Computed values

r²SCAN predicts that YCuSnS3 in Pnma has a theoretical direct gap E_g^dir of 1.28 eV and a theoretical band gap with SOC of 1.23 eV.

HSE06 gives Ce2ThS5 in Pnma a theoretical direct gap E_g^dir of 2.19 eV.